DFT results

Crystal  Space group  System  Functional  Remark  E_surf [J/m^2]
(100)-oriented AuCd-type MoIr surface  -  11.1 Å thick  PET-OMat-S (machine-learned potential)  -  2.35
(110)-oriented Na2HgO2 surface  I4/mmm, tetragonal  4.9 Å thick  DFT-PBE  -  0.22
(110)-oriented Heusler MnNi2Sb surface  Fm-3m, cubic  6.3 Å thick  DFT-r2SCAN  doubtful: it includes the strain energy of another functional's geometry  1.03
(110)-oriented chalcopyrite ZnSiAs2 surface  I-42d, tetragonal  7.9 Å thick  RPBE  doubtful: it includes the strain energy of another functional's geometry  0.47
(100)-oriented NaFeAs surface  P4/nmm, tetragonal  9.7 Å thick  DFT-r2SCAN  doubtful: it includes the strain energy of another functional's geometry  1.13
Mg3Zn2O5  Immm  (010) surface, 4.3 Å film  PBEsol+U  doubtful: it includes the strain energy of another functional's geometry  1.06
(110)-oriented CoFe surface  Pm-3m, cubic  7.9 Å thick  DFT-PBEsol  -  2.63
TiNb4AlC2  P-6m2  (11-20) surface, 7.7 Å film  vdW-DF-cx  doubtful: it includes the strain energy of another functional's geometry  2.99
rock-salt ZrN  Fm-3m  (001) surface, 13.8 Å film  MACE-MPA-0 (machine-learned potential)  -  1.40
(001)-oriented InBi surface  P4/nmm, tetragonal  19.5 Å thick  DFT-PBEsol  -  0.28
(11-20)-oriented CuPt-ordered Ga0.5Al0.5As surface  R3m, rhombohedral  6.1 Å thick  PET-OMat-S (machine-learned potential)  -  0.67
(11-20)-oriented ferroelectric LiTaO3 surface  -  10.4 Å thick  DFT-PBE  -  1.11